{"formula": "Nb3WS8", "sg": "R-3m", "xc": "SCAN+rVV10", "remark": "doubtful: it includes the strain energy of another functional's geometry", "mixing enthalpy with respect to R-3m NbS2 and R-3m WS2 [meV atom⁻¹]": 8.552}
{"formula": "NbW3S8", "sg": "R-3m", "xc": "SCAN+rVV10", "remark": "doubtful: it includes the strain energy of another functional's geometry", "mixing enthalpy with respect to R-3m NbS2 and R-3m WS2 [meV atom⁻¹]": -7.391}